Simulation summary

Within MACE-MPA-0 (machine-learned potential), the Nb-In compound NbIn (space group #11) is found to have a volume per atom of 19.6 A^3/atom.
Within PBEsol, Mg2AsH (space group R-3m) is found to have a static k value of 12.3.
Within r2SCAN+D3(BJ)-ATM, Ba2Mg2AlGa5 (space group C222) is found to have an enthalpy of formation of -0.44 eV per atom.
TiNbMo6 (space group Amm2) was studied in PBEsol, where its density of electronic states g(E) within roughly 0.2 eV on either side of the Fermi level equals 0.579 states/eV per atom, its VRH shear modulus G equals 100.1 GPa, its Young's modulus (Voigt–Reuss–Hill average) equals 264.4 GPa, its νH equals 0.321, its isotropic aggregate VP equals 6.294 km/s and its transverse elastic wave velocity in the polycrystal equals 3.233 km/s.